crystal; symmetry; case; functional; d_min(Re–Sb), q = +1 [Å]; off-center displacement of Re (charge state +1) [Å]; d_min(Re–Sb), q = 0 [Å]; off-center displacement of Re (charge state 0) [Å]; d_min(Re–Sb), q = -1 [Å]; off-center displacement of Re (charge state -1) [Å]
AlSb; F-43m; Re on Al's site; DD-RSH-CAM; 2.66; 0.04; 2.59; 0.04; 2.58; 0.13